Simulation summary

Calculations on monoclinic barium cadmium lead sulfide BaCd2Pb3S6 in C2/m with r2SCAN meta-GGA yield a ΔHf of -0.96 eV/atom.
With DFT-LDA, we obtain for tetragonal Zr-Mo-Pd compound Zr2MoPd in P4/mmm a ΔHf of -0.44 eV/atom.
With r2SCAN meta-GGA, we obtain for trigonal cesium rubidium iodide CsRb2I3 in P-3m1 a ΔHf of -1.86 eV/atom.
Calculations on tetragonal hafnium titanium silicide HfTiSi in I4/mmm with DFT-LDA yield a ΔHf of -0.79 eV/atom.